Ca-Ti co-doped wurtzite GaN with 12.5% Ca and 12.5% Ti on the cation sites, stress-free, one quasi-random Ga36Ca6Ti6N48 cell, single domain; r²SCAN+rVV10 (remark: not checked against measurements); stiffness tensor element c11: 280 GPa; stiffness tensor element c12: 134 GPa; stiffness tensor element c13: 109 GPa; stiffness tensor element c33: 273 GPa; stiffness tensor element c44: 74 GPa
polar orthorhombic (Pca21) HfO2 with Ti on 12.5% of the cation sites, stress-free, one quasi-random Hf28Ti4O64 cell, single domain, axis 1 the long one and 3 along the polarization as counted from fluorite; GGA-PBEsol (remark: not checked against measurements); stiffness tensor element c11: 325 GPa; stiffness tensor element c22: 384 GPa; stiffness tensor element c33: 373 GPa; stiffness tensor element c23: 118 GPa; stiffness tensor element c13: 85 GPa; stiffness tensor element c12: 121 GPa
wurtzite-type AlN with boron substituted on 4.17% of the cation sites, (0001) film at +2% biaxial strain, one quasi-random Al46B2N48 cell, single domain; r²SCAN+rVV10 (remark: not checked against measurements); stiffness tensor element c11: 375 GPa; stiffness tensor element c12: 113 GPa; stiffness tensor element c13: 108 GPa; stiffness tensor element c33: 333 GPa; stiffness tensor element c44: 131 GPa
Mg-Hf co-doped wurtzite AlN with 16.7% Mg and 16.7% Hf on the cation sites, (0001) film at +2% biaxial strain, one quasi-random Al32Mg8Hf8N48 cell, single domain; r²SCAN (remark: not checked against measurements); stiffness tensor element c11: 291 GPa; stiffness tensor element c12: 121 GPa; stiffness tensor element c13: 118 GPa; stiffness tensor element c33: 181 GPa; stiffness tensor element c44: 112 GPa
polar orthorhombic (Pca21) HfO2 with Sr on 3.12% of the cation sites and compensating vacancies on 1.56% of the O sites, (001) film at +1% biaxial strain, one quasi-random Hf31SrO63 cell, single domain, axis 1 the long one and 3 along the polarization as counted from fluorite; GGA-PBEsol (remark: not checked against measurements); stiffness tensor element c11: 324 GPa; stiffness tensor element c22: 364 GPa; stiffness tensor element c33: 355 GPa; stiffness tensor element c23: 115 GPa; stiffness tensor element c13: 98 GPa; stiffness tensor element c12: 116 GPa
polar orthorhombic (Pca21) Hf0.5Zr0.5O2 with Lu on 18.8% of the cation sites and compensating vacancies on 4.69% of the O sites, stress-free, one quasi-random Hf13Zr13Lu6O61 cell, single domain, axis 1 the long one and 3 along the polarization as counted from fluorite; GGA-PBEsol (remark: not checked against measurements; the polar phase is strongly distorted); stiffness tensor element c11: 342 GPa; stiffness tensor element c22: 372 GPa; stiffness tensor element c33: 373 GPa; stiffness tensor element c23: 131 GPa; stiffness tensor element c13: 115 GPa; stiffness tensor element c12: 134 GPa
Ca-Hf co-doped wurtzite AlN with 16.7% Ca and 16.7% Hf on the cation sites, stress-free, one quasi-random Al32Ca8Hf8N48 cell, single domain; r²SCAN+rVV10 (remark: not checked against measurements); stiffness tensor element c11: 274 GPa; stiffness tensor element c12: 132 GPa; stiffness tensor element c13: 116 GPa; stiffness tensor element c33: 224 GPa; stiffness tensor element c44: 83 GPa
wurtzite GaN with La on 33.3% of the cation sites, (0001) film at -2% biaxial strain, one quasi-random Ga32La16N48 cell, single domain; LDA (remark: not checked against measurements); stiffness tensor element c11: 199 GPa; stiffness tensor element c12: 115 GPa; stiffness tensor element c13: 103 GPa; stiffness tensor element c33: 238 GPa; stiffness tensor element c44: 36 GPa